Simulation summary

| formula | space group | functional | result |
|---|---|---|---|
| Sc₂Ni₁₂Ge₇ | P6̄ | DFT-r2SCAN | germanium 4p occupation number per atom 3.2; germanium 4p band centre (filled states only, Fermi level at zero) -4.16 eV |
| YMo₂F₁₁ | Ibam | r2SCAN+U | yttrium 4d occupation number per atom 0.9; normalized first moment of the occupied Y 4d projected density of states about the VBM -4.76 eV; molybdenum 4d occupation number per atom 3.4; normalized first moment of the occupied Mo 4d projected density of states about the VBM -3.85 eV; fluorine 2p occupation number per atom 5.6; normalized first moment of the occupied F 2p projected density of states about the VBM -4.00 eV |
| NaPtBr₅ | C2/c | r2SCAN+rVV10 | platinum 5d occupation number per atom 8.3; normalized first moment of the occupied Pt 5d projected density of states about the VBM -3.93 eV; bromine 4p occupation number per atom 5.3; normalized first moment of the occupied Br 4p projected density of states about the VBM -2.22 eV |
| perovskite TbRhO₃ | - | DFT-r2SCAN | terbium 5d occupation number per atom 1.2; normalized first moment of the occupied Tb 5d projected density of states about the VBM -4.55 eV; rhodium 4d occupation number per atom 7.3; normalized first moment of the occupied Rh 4d projected density of states about the VBM -2.72 eV; oxygen 2p occupation number per atom 4.9; normalized first moment of the occupied O 2p projected density of states about the VBM -4.10 eV |
| CaLa₂Ni₆Pt₃ | R3̄m | DFT-r2SCAN | platinum 5d occupation number per atom 9.1; platinum 5d band centre (filled states only, Fermi level at zero) -3.53 eV |
| Ti8Nb | I4/mmm | DFT-r2SCAN | titanium 3d occupation number per atom 2.9; titanium 3d band centre (filled states only, Fermi level at zero) -1.25 eV; niobium 4d occupation number per atom 4.6; niobium 4d band centre (filled states only, Fermi level at zero) -1.68 eV |
| CeNiAl | P6̄2m | DFT-r2SCAN | cerium 5d occupation number per atom 2.7; cerium 5d band centre (filled states only, Fermi level at zero) -2.37 eV; cerium 4f occupation number per atom 1.0; cerium 4f band centre (filled states only, Fermi level at zero) -0.85 eV; nickel 3d occupation number per atom 8.8; nickel 3d band centre (filled states only, Fermi level at zero) -2.26 eV |
| La₃Cu₃Ga₈ | Immm | DFT-r2SCAN | gallium 4s occupation number per atom 1.1; gallium 4s band centre (filled states only, Fermi level at zero) -6.73 eV; gallium 4p occupation number per atom 2.1; gallium 4p band centre (filled states only, Fermi level at zero) -3.13 eV |
| Ba2Pd3GaSn4 | P-4m2 | DFT-r2SCAN | gallium 4p occupation number per atom 2.3; gallium 4p band centre (filled states only, Fermi level at zero) -3.46 eV; tin 5s occupation number per atom 1.5; tin 5s band centre (filled states only, Fermi level at zero) -7.32 eV; tin 5p occupation number per atom 2.9; tin 5p band centre (filled states only, Fermi level at zero) -2.60 eV |
| LaPdAl | Pnma | DFT-r2SCAN | lanthanum 5d occupation number per atom 2.2; lanthanum 5d band centre (filled states only, Fermi level at zero) -2.43 eV; lanthanum 4f occupation number per atom 0.2; lanthanum 4f band centre (filled states only, Fermi level at zero) -2.08 eV; palladium 4d occupation number per atom 9.2; palladium 4d band centre (filled states only, Fermi level at zero) -3.75 eV |
| Cs₂RbScBi₂ | Ibam | r2SCAN+rVV10 | bismuth 6s occupation number per atom 1.8; normalized first moment of the occupied Bi 6s projected density of states about the VBM -9.73 eV; bismuth 6p occupation number per atom 4.5; normalized first moment of the occupied Bi 6p projected density of states about the VBM -1.12 eV |
| Ba₈Pt₂Au₃ | C2/m | DFT-r2SCAN | barium 5p occupation number per atom 6.0; barium 5p band centre (filled states only, Fermi level at zero) -14.34 eV; platinum 5d occupation number per atom 9.5; platinum 5d band centre (filled states only, Fermi level at zero) -2.91 eV; gold 5d occupation number per atom 9.8; gold 5d band centre (filled states only, Fermi level at zero) -4.84 eV |
| HfNiPtIn | F-43m | DFT-r2SCAN | hafnium 5d occupation number per atom 3.0; hafnium 5d band centre (filled states only, Fermi level at zero) -3.21 eV; nickel 3d occupation number per atom 8.9; nickel 3d band centre (filled states only, Fermi level at zero) -1.75 eV; platinum 5d occupation number per atom 8.9; platinum 5d band centre (filled states only, Fermi level at zero) -4.18 eV |
| stage-1 EuC₆ | - | DFT-r2SCAN | europium 5d occupation number per atom 1.2; europium 5d band centre (filled states only, Fermi level at zero) -2.68 eV; europium 4f occupation number per atom 6.9; europium 4f band centre (filled states only, Fermi level at zero) -0.84 eV; carbon 2p occupation number per atom 2.9; carbon 2p band centre (filled states only, Fermi level at zero) -8.01 eV |
| NbPd2Pt4 | C2/m | DFT-r2SCAN | niobium 4d occupation number per atom 4.0; niobium 4d band centre (filled states only, Fermi level at zero) -3.44 eV; palladium 4d occupation number per atom 9.2; palladium 4d band centre (filled states only, Fermi level at zero) -3.35 eV; platinum 5d occupation number per atom 8.9; platinum 5d band centre (filled states only, Fermi level at zero) -3.45 eV |
| Ba₅PtAu₂O | Cmc2₁ | DFT-r2SCAN | barium 5p occupation number per atom 5.9; barium 5p band centre (filled states only, Fermi level at zero) -14.05 eV; platinum 5d occupation number per atom 9.5; platinum 5d band centre (filled states only, Fermi level at zero) -2.91 eV; gold 5d occupation number per atom 9.9; gold 5d band centre (filled states only, Fermi level at zero) -4.46 eV |
| LiMnF₅ | Pmmn | r2SCAN+U | manganese 3d occupation number per atom 4.5; normalized first moment of the occupied Mn 3d projected density of states about the VBM -3.70 eV; fluorine 2p occupation number per atom 5.6; normalized first moment of the occupied F 2p projected density of states about the VBM -2.01 eV |
| Au₂AgSn | Fm3̄m | DFT-r2SCAN | gold 5d occupation number per atom 9.7; gold 5d band centre (filled states only, Fermi level at zero) -4.64 eV; silver 4d occupation number per atom 9.9; silver 4d band centre (filled states only, Fermi level at zero) -4.69 eV; tin 5s occupation number per atom 1.8; tin 5s band centre (filled states only, Fermi level at zero) -6.97 eV |
| ZrAuSb₂ | Amm2 | DFT-r2SCAN | zirconium 4d occupation number per atom 3.2; zirconium 4d band centre (filled states only, Fermi level at zero) -2.42 eV; gold 5d occupation number per atom 9.6; gold 5d band centre (filled states only, Fermi level at zero) -5.12 eV; antimony 5s occupation number per atom 1.7; antimony 5s band centre (filled states only, Fermi level at zero) -9.53 eV |
| K₂CePuO₄ | P2/m | r2SCAN+U | potassium 3p occupation number per atom 5.9; normalized first moment of the occupied K 3p projected density of states about the VBM -15.35 eV; cerium 5d occupation number per atom 1.2; normalized first moment of the occupied Ce 5d projected density of states about the VBM -4.54 eV; cerium 4f occupation number per atom 1.2; normalized first moment of the occupied Ce 4f projected density of states about the VBM -0.50 eV |
| MnCoAlSi | Pmmm | DFT-r2SCAN | silicon 3p occupation number per atom 2.9; silicon 3p band centre (filled states only, Fermi level at zero) -5.12 eV |
| Gd₂W₃O₁₂ | C2/c | DFT-r2SCAN | oxygen 2p occupation number per atom 4.8; normalized first moment of the occupied O 2p projected density of states about the VBM -2.10 eV |
| VFe3Ni4 | I4/mmm | DFT-r2SCAN | vanadium 3d occupation number per atom 4.0; vanadium 3d band centre (filled states only, Fermi level at zero) -2.59 eV; iron 3d occupation number per atom 6.7; iron 3d band centre (filled states only, Fermi level at zero) -3.07 eV; nickel 3d occupation number per atom 8.8; nickel 3d band centre (filled states only, Fermi level at zero) -2.42 eV |
| RaScF5 | Cmcm | DFT-r2SCAN | scandium 3d occupation number per atom 1.0; normalized first moment of the occupied Sc 3d projected density of states about the VBM -3.09 eV; fluorine 2p occupation number per atom 5.7; normalized first moment of the occupied F 2p projected density of states about the VBM -2.16 eV |
| Ca₃Au₄Ge₄ | Immm | DFT-r2SCAN | gold 5d occupation number per atom 9.7; gold 5d band centre (filled states only, Fermi level at zero) -5.08 eV; germanium 4s occupation number per atom 1.6; germanium 4s band centre (filled states only, Fermi level at zero) -8.75 eV; germanium 4p occupation number per atom 3.5; germanium 4p band centre (filled states only, Fermi level at zero) -2.99 eV |
| C₂₈H₂₄Cl₂CuN₁₆O₈ | P1̄ | r2SCAN+rVV10 | nitrogen 2p occupation number per atom 3.2; normalized first moment of the occupied N 2p projected density of states about the VBM -4.67 eV; hydrogen 1s occupation number per atom 0.7; normalized first moment of the occupied H 1s projected density of states about the VBM -5.80 eV; chlorine 3p occupation number per atom 1.4; normalized first moment of the occupied Cl 3p projected density of states about the VBM -7.87 eV |
| Sr₄SnBiO | Cmcm | r2SCAN+rVV10 | tin 5s occupation number per atom 1.7; tin 5s band centre (filled states only, Fermi level at zero) -6.36 eV; tin 5p occupation number per atom 4.1; tin 5p band centre (filled states only, Fermi level at zero) -0.68 eV; bismuth 6s occupation number per atom 1.8; bismuth 6s band centre (filled states only, Fermi level at zero) -9.91 eV |
| HfTi₄Bi | C2/m | DFT-r2SCAN | bismuth 6p occupation number per atom 3.8; bismuth 6p band centre (filled states only, Fermi level at zero) -3.83 eV |
| ordered Au₃In₁.₅Al₀.₅ | P2₁/m | DFT-r2SCAN | gold 5d occupation number per atom 9.6; gold 5d band centre (filled states only, Fermi level at zero) -4.91 eV; indium 5s occupation number per atom 1.4; indium 5s band centre (filled states only, Fermi level at zero) -5.40 eV; indium 5p occupation number per atom 2.0; indium 5p band centre (filled states only, Fermi level at zero) -3.77 eV |
| La₆RuRh₂Pd | R3 | DFT-r2SCAN | lanthanum 5d occupation number per atom 2.0; lanthanum 5d band centre (filled states only, Fermi level at zero) -1.91 eV; lanthanum 4f occupation number per atom 0.2; lanthanum 4f band centre (filled states only, Fermi level at zero) -1.99 eV; ruthenium 4d occupation number per atom 7.4; ruthenium 4d band centre (filled states only, Fermi level at zero) -2.00 eV |
| Hf5Co4Ru | P4/mmm | DFT-r2SCAN | hafnium 5d occupation number per atom 3.1; hafnium 5d band centre (filled states only, Fermi level at zero) -2.68 eV; cobalt 3d occupation number per atom 7.8; cobalt 3d band centre (filled states only, Fermi level at zero) -2.51 eV; ruthenium 4d occupation number per atom 7.4; ruthenium 4d band centre (filled states only, Fermi level at zero) -2.83 eV |
| LaTiNbIr₂ | I4̄m2 | DFT-r2SCAN | lanthanum 5d occupation number per atom 2.2; lanthanum 5d band centre (filled states only, Fermi level at zero) -2.35 eV; lanthanum 4f occupation number per atom 0.2; lanthanum 4f band centre (filled states only, Fermi level at zero) -2.09 eV; titanium 3d occupation number per atom 2.8; titanium 3d band centre (filled states only, Fermi level at zero) -2.26 eV |